Simulation summary

| Crystal | Space group | Theory | Result |
|---|---|---|---|
| tetragonal ScCo₂IrB (scandium cobalt iridium boride) | P4/mmm, tetragonal | DFT-r2SCAN | B 2p PDOS per atom integrated over occupied states 2.8; occupied B 2p band centre relative to E_F -4.91 eV |
| orthorhombic Bi₂TiO₅ (bismuth titanium oxide) | Cmc2₁, orthorhombic | DFT-r2SCAN | O 2p PDOS per atom integrated over occupied states 4.9; mean energy of the filled oxygen 2p states measured from the valence band edge -2.36 eV |
| tetragonal YCu₂GaSi (yttrium copper gallium silicide) | I4mm, tetragonal | DFT-r2SCAN | Y 4d PDOS per atom integrated over occupied states 2.2; occupied Y 4d band centre relative to E_F -2.54 eV; Cu 3d PDOS per atom integrated over occupied states 9.7; occupied Cu 3d band centre relative to E_F -3.57 eV; Ga 4s PDOS per atom integrated over occupied states 1.2; occupied Ga 4s band centre relative to E_F -7.00 eV |
| monoclinic K₂Na₂IrO₄ (potassium sodium iridium oxide) | P2₁/c, monoclinic | DFT-r2SCAN | K 3p PDOS per atom integrated over occupied states 5.9; mean energy of the filled potassium 3p states measured from the valence band edge -13.67 eV; Ir 5d PDOS per atom integrated over occupied states 6.6; mean energy of the filled iridium 5d states measured from the valence band edge -3.71 eV; O 2p PDOS per atom integrated over occupied states 5.1; mean energy of the filled oxygen 2p states measured from the valence band edge -2.89 eV |
| monoclinic K₅Pb₂F₁₃ (potassium lead fluoride) | C2/m, monoclinic | DFT-r2SCAN | F 2p PDOS per atom integrated over occupied states 5.6; mean energy of the filled fluorine 2p states measured from the valence band edge -1.10 eV |
| triclinic Au₅In₂Sb₂ (gold indium antimonide) | P-1, triclinic | DFT-r2SCAN | Au 5d PDOS per atom integrated over occupied states 9.6; occupied Au 5d band centre relative to E_F -4.62 eV; In 5s PDOS per atom integrated over occupied states 1.5; occupied In 5s band centre relative to E_F -5.03 eV; In 5p PDOS per atom integrated over occupied states 1.8; occupied In 5p band centre relative to E_F -3.77 eV |
| triclinic C₂₆H₃₁NO₃ | P1, triclinic | r2SCAN+rVV10 | C 2p PDOS per atom integrated over occupied states 2.8; mean energy of the filled carbon 2p states measured from the valence band edge -4.40 eV; H 1s PDOS per atom integrated over occupied states 0.7; mean energy of the filled hydrogen 1s states measured from the valence band edge -4.90 eV; O 2p PDOS per atom integrated over occupied states 4.5; mean energy of the filled oxygen 2p states measured from the valence band edge -3.40 eV |
| monoclinic C₁₂H₁₁BrO₂ | P2₁, monoclinic | r2SCAN+rVV10 | Br 4p PDOS per atom integrated over occupied states 5.0; mean energy of the filled bromine 4p states measured from the valence band edge -2.34 eV |
| monoclinic RbK₂GeSe₃ | C2/m, monoclinic | r2SCAN+rVV10 | Ge 4p PDOS per atom integrated over occupied states 2.4; Se 4p PDOS per atom integrated over occupied states 4.9; mean energy of the filled selenium 4p states measured from the valence band edge -1.32 eV |
| monoclinic Ti₄Ta₂C₃Sb₃ | C2/c, monoclinic | DFT-r2SCAN | Ti 3d PDOS per atom integrated over occupied states 2.9; occupied Ti 3d band centre relative to E_F -2.52 eV; Ta 5d PDOS per atom integrated over occupied states 4.0; C 2p PDOS per atom integrated over occupied states 3.4; occupied C 2p band centre relative to E_F -4.01 eV; Sb 5s PDOS per atom integrated over occupied states 1.6 |
| orthorhombic SrLaIr₂Ge₄ (strontium lanthanum iridium germanide) | Amm2, orthorhombic | DFT-r2SCAN | La 5d PDOS per atom integrated over occupied states 2.1; occupied La 5d band centre relative to E_F -2.60 eV; La 4f PDOS per atom integrated over occupied states 0.2; occupied La 4f band centre relative to E_F -1.78 eV; Ir 5d PDOS per atom integrated over occupied states 8.1; occupied Ir 5d band centre relative to E_F -2.89 eV |
| La2CoZnSb | P4/mmm | r2SCAN+rVV10 | La 5d PDOS per atom integrated over occupied states 2.3; occupied La 5d band centre relative to E_F -2.35 eV; La 4f PDOS per atom integrated over occupied states 0.3; occupied La 4f band centre relative to E_F -1.35 eV; Co 3d PDOS per atom integrated over occupied states 8.0; occupied Co 3d band centre relative to E_F -1.77 eV |
| orthorhombic KLi₂As (potassium lithium arsenide) | Pmmn, orthorhombic | DFT-r2SCAN | K 3p PDOS per atom integrated over occupied states 6.0; mean energy of the filled potassium 3p states measured from the valence band edge -14.82 eV; As 4s PDOS per atom integrated over occupied states 1.7; mean energy of the filled arsenic 4s states measured from the valence band edge -9.34 eV; As 4p PDOS per atom integrated over occupied states 4.9; mean energy of the filled arsenic 4p states measured from the valence band edge -1.22 eV |
| C16H13N3O4S2 | P-1 | r2SCAN+rVV10 | N 2p PDOS per atom integrated over occupied states 3.5; mean energy of the filled nitrogen 2p states measured from the valence band edge -3.73 eV; S 3p PDOS per atom integrated over occupied states 1.6; mean energy of the filled sulfur 3p states measured from the valence band edge -6.98 eV |
| MgZnTe2 | P3m1 | r2SCAN+rVV10 | Zn 3d PDOS per atom integrated over occupied states 10; mean energy of the filled zinc 3d states measured from the valence band edge -6.57 eV; Te 5s PDOS per atom integrated over occupied states 1.9; mean energy of the filled tellurium 5s states measured from the valence band edge -10.55 eV; Te 5p PDOS per atom integrated over occupied states 5.2; mean energy of the filled tellurium 5p states measured from the valence band edge -1.90 eV |
| La3Ir3Sb4 | I-43d | DFT-r2SCAN | Sb 5s PDOS per atom integrated over occupied states 1.6; occupied Sb 5s band centre relative to E_F -9.66 eV; Sb 5p PDOS per atom integrated over occupied states 3.4; occupied Sb 5p band centre relative to E_F -3.14 eV |
| C6H8Cl4N4Pt | C2/c | r2SCAN+rVV10 | H 1s PDOS per atom integrated over occupied states 0.6; mean energy of the filled hydrogen 1s states measured from the valence band edge -6.76 eV; Cl 3p PDOS per atom integrated over occupied states 5.4; mean energy of the filled chlorine 3p states measured from the valence band edge -1.71 eV |
| orthorhombic intermetallic Mg₂Ru₂In | Cmmm, orthorhombic | DFT-r2SCAN | Ru 4d PDOS per atom integrated over occupied states 7.6; occupied Ru 4d band centre relative to E_F -2.22 eV; In 5s PDOS per atom integrated over occupied states 1.2; occupied In 5s band centre relative to E_F -5.89 eV; In 5p PDOS per atom integrated over occupied states 2.5; occupied In 5p band centre relative to E_F -2.90 eV |
| URuH5 | Immm | DFT-r2SCAN | U 6d PDOS per atom integrated over occupied states 2.1; occupied U 6d band centre relative to E_F -4.81 eV; U 5f PDOS per atom integrated over occupied states 3.0; occupied U 5f band centre relative to E_F -0.60 eV; Ru 4d PDOS per atom integrated over occupied states 7.3; occupied Ru 4d band centre relative to E_F -2.88 eV |
| triclinic Gd₄Hf₃O₁₂ (gadolinium hafnium oxide) | P-1, triclinic | DFT-r2SCAN | O 2p PDOS per atom integrated over occupied states 4.9; mean energy of the filled oxygen 2p states measured from the valence band edge -1.99 eV |
| Nb5Mn3 | P4/mmm | DFT-r2SCAN | Nb 4d PDOS per atom integrated over occupied states 4.2; occupied Nb 4d band centre relative to E_F -2.53 eV; Mn 3d PDOS per atom integrated over occupied states 5.9; occupied Mn 3d band centre relative to E_F -1.94 eV |
| rhombohedral Cs₂ScU₃O₁₂ (cesium scandium uranium oxide) | R-3m, rhombohedral | DFT-r2SCAN | Cs 5p PDOS per atom integrated over occupied states 5.9; occupied Cs 5p band centre relative to E_F -6.72 eV; Sc 3d PDOS per atom integrated over occupied states 1.1; occupied Sc 3d band centre relative to E_F -2.79 eV; U 6d PDOS per atom integrated over occupied states 1.7; occupied U 6d band centre relative to E_F -3.13 eV |
| Sc2VInC | P4/mmm | DFT-r2SCAN | In 5p PDOS per atom integrated over occupied states 2.8; occupied In 5p band centre relative to E_F -2.01 eV; C 2p PDOS per atom integrated over occupied states 3.5; occupied C 2p band centre relative to E_F -3.16 eV |
| Y7S8 | Fm-3m | DFT-r2SCAN | Y 4d PDOS per atom integrated over occupied states 2.1; S 3p PDOS per atom integrated over occupied states 4.7; occupied S 3p band centre relative to E_F -5.10 eV |